{"formula": "wurtzite-derived ZnSiN₂", "case": "As substituting for N (AsN) (site 2 of 2), substituted fraction x = 1/16", "xc": "DFT (r2SCAN)", "length of lattice vector a [Å]": 5.364, "length of lattice vector b [Å]": 6.354, "unit-cell edge length c [Å]": 5.085, "average bond length at the dopant site (2 nearest neighbors) [Å]": 2.190, "relative change in volume per atom [%]": 5.414}
{"formula": "paramelaconite (Cu₄O₃)", "case": "Ge substituting for O (GeO) (site 2 of 2), Ge doping level: 8.33%", "xc": "DFT (r2SCAN)", "length of lattice vector a [Å]": 5.911, "unit-cell edge length c [Å]": 9.883, "average bond length at the dopant site (4 nearest neighbors) [Å]": 2.267, "relative change in volume per atom [%]": 4.111}
{"formula": "cubic Ca₃NTe", "sg": "Pm3̄m", "xc": "DFT (r2SCAN)", "length of lattice vector a [Å]": 4.855}
{"formula": "orthorhombic Mg₂Sc₂Ti", "sg": "Fmmm", "xc": "DFT (r2SCAN)", "length of lattice vector a [Å]": 4.520, "length of lattice vector b [Å]": 4.524, "unit-cell edge length c [Å]": 21.57, "ρ [g/cc]": 2.806, "mean nearest-neighbor separation [Å]": 3.055, "average distance between Ti and its 12 nearest neighbours [Å]": 3.084}
{"formula": "rhombohedral GeI₂", "sg": "R3̄m", "case": "Te substituting for I (TeI) (site 2 of 3), Te doping level: 16.7%", "xc": "rev-vdW-DF2", "length of lattice vector a [Å]": 4.143, "unit-cell edge length c [Å]": 20.71, "average bond length at the dopant site (3 nearest neighbors) [Å]": 2.821, "relative change in volume per atom [%]": -4.625}
{"formula": "cubic CuSbSe", "sg": "P2₁3", "xc": "DFT (r2SCAN)", "length of lattice vector a [Å]": 6.304}
{"formula": "tetragonal Co₅Ni₄", "sg": "I4/mmm", "case": "Fe substituting for Co (FeCo) (next to 8 Co and 4 Ni), substituted fraction x = 1/15", "xc": "DFT (PBEsol)", "length of lattice vector a [Å]": 7.348, "unit-cell edge length c [Å]": 3.471, "average bond length at the dopant site (12 nearest neighbors) [Å]": 2.451, "relative change in volume per atom [%]": 0.315}
{"formula": "tetragonal MgZrGa₂", "sg": "P4/mmm", "xc": "DFT (r2SCAN)", "length of lattice vector a [Å]": 4.221, "unit-cell edge length c [Å]": 4.000}
{"formula": "cubic Cs₂TlRhCl₆", "sg": "Fm3̄m", "case": "Te substituting for Cl (TeCl), substituted fraction x = 1/24", "xc": "DFT (r2SCAN)", "length of lattice vector a [Å]": 10.76, "average distance from the dopant atom to the nearest neighboring atom [Å]": 2.532, "relative change in volume per atom [%]": 1.682}
{"formula": "tetragonal Cs₂TeCl₄Br₂", "sg": "I4/mmm", "xc": "hybrid DFT (HSE06)", "length of lattice vector a [Å]": 7.775, "unit-cell edge length c [Å]": 10.79}
{"formula": "1T-TiS₂", "case": "Ce substituting for Ti (CeTi), substituted fraction x = 1/9", "xc": "r2SCAN+D3(BJ)", "length of lattice vector a [Å]": 3.490, "unit-cell edge length c [Å]": 5.699, "average bond length at the dopant site (6 nearest neighbors) [Å]": 2.646, "relative change in volume per atom [%]": 5.205}
{"formula": "SrMg2In9", "sg": "P4/mmm", "case": "Li substituting for Mg, 1 in 8", "xc": "DFT (r2SCAN)", "remark": "doubtful: the k-mesh, or the interpolation on it, may be too coarse", "length of lattice vector a [Å]": 4.757, "unit-cell edge length c [Å]": 13.50}
{"formula": "rhombohedral Fe₈Al₃", "sg": "R3̄m", "xc": "DFT (PBEsol)", "length of lattice vector a [Å]": 4.016, "unit-cell edge length c [Å]": 27.16, "ρ [g/cc]": 6.930, "mean nearest-neighbor separation [Å]": 2.415, "separation of the closest pair of atoms [Å]": 2.391}
{"formula": "monoclinic Sr₄SbBr₅", "sg": "C2/m", "xc": "DFT (r2SCAN)", "length of lattice vector a [Å]": 19.62, "length of lattice vector b [Å]": 4.648, "unit-cell edge length c [Å]": 8.942, "ρ [g/cc]": 3.744, "mean nearest-neighbor separation [Å]": 3.126, "angle between the a and c axes of the conventional cell [°]": 108.6}
{"formula": "orthorhombic Ni₅Ge", "sg": "Cmmm", "xc": "DFT (PBEsol)", "length of lattice vector a [Å]": 3.547, "length of lattice vector b [Å]": 10.36, "unit-cell edge length c [Å]": 3.508, "ρ [g/cc]": 9.432, "mean nearest-neighbor separation [Å]": 2.455, "separation of the closest pair of atoms [Å]": 2.449}
{"formula": "Sc4As3Se", "sg": "Cmmm", "case": "I substituting for Se, 1 in 4", "xc": "DFT (r2SCAN)", "length of lattice vector a [Å]": 7.792, "length of lattice vector b [Å]": 11.01, "unit-cell edge length c [Å]": 3.884, "average bond length at the dopant site (6 nearest neighbors) [Å]": 2.953, "relative change in volume per atom [%]": 1.743}
{"formula": "Nb4W3", "sg": "Cm", "xc": "DFT (r2SCAN)", "length of lattice vector a [Å]": 10.27, "length of lattice vector b [Å]": 3.221, "unit-cell edge length c [Å]": 7.247, "ρ [g/cc]": 12.91, "mean nearest-neighbor separation [Å]": 2.768, "angle between the a and c axes of the conventional cell [°]": 97.93}
{"formula": "cubic Rb₂MgCdF₆", "sg": "Fm3̄m", "xc": "hybrid DFT (HSE06)", "length of lattice vector a [Å]": 8.503}
{"formula": "rhombohedral Rb₃KZnP₂", "sg": "R3m", "xc": "DFT (r2SCAN)", "length of lattice vector a [Å]": 5.864, "unit-cell edge length c [Å]": 26.37}
{"formula": "hexagonal Zr₃InN₂", "sg": "P6₃/mmc", "xc": "DFT (r2SCAN)", "length of lattice vector a [Å]": 3.259, "unit-cell edge length c [Å]": 20.36}
{"formula": "orthorhombic La₂Au₃Ag", "sg": "Fmmm", "case": "In substituting for Au (InAu) (site 1 of 2), substituted fraction x = 1/18", "xc": "DFT (r2SCAN)", "length of lattice vector a [Å]": 7.411, "length of lattice vector b [Å]": 9.511, "unit-cell edge length c [Å]": 16.61, "average bond length at the dopant site (3 nearest neighbors) [Å]": 2.727, "relative change in volume per atom [%]": 0.176}
{"formula": "trigonal Hf₄In₂BN", "sg": "P3̄m1", "case": "C substituting for B (CB), substituted fraction x = 1/4", "xc": "DFT (r2SCAN)", "length of lattice vector a [Å]": 3.333, "unit-cell edge length c [Å]": 14.70, "average bond length at the dopant site (6 nearest neighbors) [Å]": 2.269, "relative change in volume per atom [%]": -0.940}
{"formula": "rhombohedral NaBa₃BiO₆", "sg": "R3̄c", "case": "Ag substituting for Na (AgNa), substituted fraction x = 1/4", "xc": "DFT (r2SCAN)", "length of lattice vector a [Å]": 10.42, "unit-cell edge length c [Å]": 12.20, "average bond length at the dopant site (6 nearest neighbors) [Å]": 2.540, "relative change in volume per atom [%]": 0.378}
{"formula": "monoclinic Ba₂In₂O₅", "sg": "C2/c", "xc": "DFT (r2SCAN)", "length of lattice vector a [Å]": 10.41, "length of lattice vector b [Å]": 5.986, "unit-cell edge length c [Å]": 10.40}